compound & symmetry & case & functional & remark & formation energy [eV] \\
\hline
Sn2Ge5 & P-1 & neutral Sn vacancy (next to 2 Ge and 2 Sn), 28-atom cell, Sn-rich & HSE06 & doubtful: it includes the strain energy of another functional's geometry & 2.26 \\
GeSi7C7Sn & #25 & neutral interstitial carbon (C_i), 32-atom host supercell, chemical potentials taken from the elemental phases & MS0 & doubtful: it includes the strain energy of another functional's geometry & 3.29 \\
SnSi3 & #156 & neutral interstitial silicon (Si_i), 48-atom supercell, Si-rich conditions & r2SCAN+SOC & doubtful: it includes the strain energy of another functional's geometry & 2.74 \\
In4Al4As3Sb5 & #42 & neutral arsenic-on-aluminum antisite defect (AsAl) (next to 2 As and 2 Sb), 32-atom host supercell, chemical potentials taken from the elemental phases & PBEsol & - & 1.58 \\
Zr3WN6 & #36 & neutral interstitial argon atom (Ar_i), 40-atom host supercell, chemical potentials taken from the elemental phases & r2SCAN & doubtful: it includes the strain energy of another functional's geometry & 8.24 \\
La3FeAl3Si2 & #157 & neutral vacant aluminum site (VAl), 27-atom host supercell, chemical potentials taken from the elemental phases & PBEsol & - & 1.67 \\
Sr2PdCu3Sn4 & P-4m2 & neutral Pd-on-Sn antisite (site 2 of 3), 30-atom cell, from the pure elements & PBEsol & - & 0.15 \\
ScPd14Zn & #123 & neutral vacant palladium site (VPd) (site 4 of 5), 32-atom host supercell, chemical potentials taken from the elemental phases & PBEsol & - & 1.38 \\
Pb7S6Se & R-3 & neutral S vacancy, 28-atom cell, from the pure elements & r2SCAN & doubtful & 2.28 \\
LaNiRuGe2 & #119 & neutral germanium-on-nickel antisite defect (GeNi), 25-atom host supercell, chemical potentials taken from the elemental phases & r2SCAN+rVV10 & - & 1.63 \\
NaBaBO3 & #12 & neutral vacant sodium site (VNa) (site 2 of 2), 48-atom host supercell, chemical potentials taken from the elemental phases & rMS-RPBEl & doubtful: it includes the strain energy of another functional's geometry & 3.56 \\
Hf2Se3Te & #12 & neutral interstitial oxygen atom (O_i), 24-atom host supercell, chemical potentials taken from the elemental phases & OFR2 & doubtful: it includes the strain energy of another functional's geometry & -1.77 \\
Sr3SbBr3 & #221 & neutral vacant strontium site (VSr), 28-atom host supercell, chemical potentials taken from the elemental phases & MACE-MPA-0+D3(BJ) (machine-learned potential) & - & 3.14 \\
Ni2Au3CuSn6 & #164 & neutral copper-on-gold antisite defect (CuAu) (next to 1 Cu, 1 Ni and 6 Sn), 36-atom host supercell, chemical potentials taken from the elemental phases & PET-OMat-S (machine-learned potential) & - & 0.49 \\
HfTa2C2 & #71 & neutral tantalum-on-hafnium antisite defect (TaHf), 35-atom host supercell, chemical potentials taken from the elemental phases & LDA & doubtful: it includes the strain energy of another functional's geometry & 0.90 \\
Ga7Te10 & #155 & neutral vacant tellurium site (VTe) (site 1 of 5), 34-atom supercell, Ga-rich conditions & PBEsol & - & 1.81 \\